Calculated properties

r2SCAN predicts that RbTlBi2S4 in R-3m has a mh* along the heaviest direction of 16.92 m_e, a splitting between the top two valence bands at the VBM of 1.31 eV, a smallest splitting between the lowest and next conduction bands near the conduction band minimum of 0.33 eV, a closest approach in energy of the top valence band to the next lower band around the VBM of 0.77 eV, a magnitude of the exchange splitting of the conduction band edge of 0.00 eV and a depth of the highest opposite-spin valence state below the valence band maximum of 0.00 eV. a calculation of effective masses (r²SCAN on HSE06's structure, without spin-orbit coupling) predicts that tetragonal lead titanium oxide in P4mm has a mh* along the heaviest direction of 1.03 m_e, a splitting between the top two valence bands at the VBM of 2.45 eV, a smallest splitting between the lowest and next conduction bands near the conduction band minimum of 0.88 eV and a closest approach in energy of the top valence band to the next lower band around the VBM of 2.17 eV. r²SCAN+rVV10 predicts that sodium indate (NaInO2) in R-3m has a mh* along the heaviest direction of 11.55 m_e, a splitting between the top two valence bands at the VBM of 0.00 eV, a smallest splitting between the lowest and next conduction bands near the conduction band minimum of 3.88 eV and a closest approach in energy of the top valence band to the next lower band around the VBM of 0.00 eV. r²SCAN+rVV10 predicts that CaGa2As2 in R-3m has a mh* along the heaviest direction of 0.33 m_e, a splitting between the top two valence bands at the VBM of 1.47 eV, a smallest splitting between the lowest and next conduction bands near the conduction band minimum of 0.40 eV, a closest approach in energy of the top valence band to the next lower band around the VBM of 1.37 eV, a max(⟨me*⟩, ⟨mh*⟩) of 0.23 m_e and an electron–hole directional contrast of 6.0. r2SCAN gives Ca3SnH2 in Cmcm a mh* along the heaviest direction of 2.24 m_e, a splitting between the top two valence bands at the VBM of 0.22 eV, a smallest splitting between the lowest and next conduction bands near the conduction band minimum of 0.66 eV, a closest approach in energy of the top valence band to the next lower band around the VBM of 0.13 eV and a Nv*K* (holes) of 2.2. r²SCAN+rVV10 predicts that TlCuS in P4/nmm has a mh* along the heaviest direction of 1.04 m_e, a splitting between the top two valence bands at the VBM of 0.63 eV, a smallest splitting between the lowest and next conduction bands near the conduction band minimum of 0.48 eV, a closest approach in energy of the top valence band to the next lower band around the VBM of 0.47 eV, a max(⟨me*⟩, ⟨mh*⟩) of 0.59 m_e and an electron–hole directional contrast of 1.9. r²SCAN+rVV10 gives ReAlSi in Ibam a mh* along the heaviest direction of 8.72 m_e, a splitting between the top two valence bands at the VBM of 0.87 eV, a smallest splitting between the lowest and next conduction bands near the conduction band minimum of 0.21 eV, a closest approach in energy of the top valence band to the next lower band around the VBM of 0.77 eV, a max(⟨me*⟩, ⟨mh*⟩) of 0.54 m_e and an electron–hole directional contrast of 26.4. r²SCAN+rVV10 predicts that Tl4V2O7 in R-3m has a mh* along the heaviest direction of 1.49 m_e, a splitting between the top two valence bands at the VBM of 0.67 eV, a smallest splitting between the lowest and next conduction bands near the conduction band minimum of 0.00 eV, a closest approach in energy of the top valence band to the next lower band around the VBM of 0.54 eV, a magnitude of the exchange splitting of the conduction band edge of 0.00 eV and a depth of the highest opposite-spin valence state below the valence band maximum of 0.00 eV. r2SCAN predicts that Ba4HfSn3O12 in Im-3m has a mh* along the heaviest direction of 2.01 m_e, a splitting between the top two valence bands at the VBM of 0.00 eV, a smallest splitting between the lowest and next conduction bands near the conduction band minimum of 2.30 eV, a closest approach in energy of the top valence band to the next lower band around the VBM of 0.00 eV, a magnitude of the exchange splitting of the conduction band edge of 0.00 eV and a depth of the highest opposite-spin valence state below the valence band maximum of 0.00 eV. r²SCAN+rVV10 predicts that MgAsSe2I in C2/m has a mh* along the heaviest direction of 3.307 m_e, a splitting between the top two valence bands at the VBM of 0.25 eV and a limited conduction-band density-of-states mass of 0.82 m_e. r²SCAN+rVV10 gives tetragonal thallium indium selenide in I4/mcm a mh* along the heaviest direction of 1.64 m_e, a splitting between the top two valence bands at the VBM of 0.98 eV, a smallest splitting between the lowest and next conduction bands near the conduction band minimum of 1.43 eV, a closest approach in energy of the top valence band to the next lower band around the VBM of 0.93 eV, a magnitude of the exchange splitting of the conduction band edge of 0.00 eV and a depth of the highest opposite-spin valence state below the valence band maximum of 0.00 eV. r²SCAN+rVV10 gives AsTeBr in C2/m a mh* along the heaviest direction of 2.57 m_e, a splitting between the top two valence bands at the VBM of 0.97 eV, a smallest splitting between the lowest and next conduction bands near the conduction band minimum of 1.23 eV, a closest approach in energy of the top valence band to the next lower band around the VBM of 0.73 eV, a max(⟨me*⟩, ⟨mh*⟩) of 0.70 m_e and an electron–hole directional contrast of 11.2. r²SCAN+rVV10 predicts that RhI2Cl in Cmc21 has a mh* along the heaviest direction of 2.80 m_e, a splitting between the top two valence bands at the VBM of 0.22 eV, a smallest splitting between the lowest and next conduction bands near the conduction band minimum of 0.07 eV, a closest approach in energy of the top valence band to the next lower band around the VBM of 0.00 eV, an electron effective mass along the lightest in-plane direction of 1.26 m_e and an intralayer anisotropy factor of me* (largest/smallest) of 2.5. r²SCAN+rVV10 predicts that alpha-tellurium(I) iodide has a mh* along the heaviest direction of 25.54 m_e, a splitting between the top two valence bands at the VBM of 0.36 eV, a smallest splitting between the lowest and next conduction bands near the conduction band minimum of 0.21 eV and a closest approach in energy of the top valence band to the next lower band around the VBM of 0.09 eV. r2SCAN predicts that CdGa2I8 in P-3 has a mh* along the heaviest direction of 18.88 m_e, a splitting between the top two valence bands at the VBM of 0.46 eV, a smallest splitting between the lowest and next conduction bands near the conduction band minimum of 0.88 eV, a closest approach in energy of the top valence band to the next lower band around the VBM of 0.20 eV and an electron effective mass averaged in the layer plane from r2SCAN of 0.30 m_e. r2SCAN predicts that tetragonal barium molybdate(VI) has a mh* along the heaviest direction of 9.53 m_e, a splitting between the top two valence bands at the VBM of 0.00 eV, a smallest splitting between the lowest and next conduction bands near the conduction band minimum of 0.00 eV and a closest approach in energy of the top valence band to the next lower band around the VBM of 0.00 eV.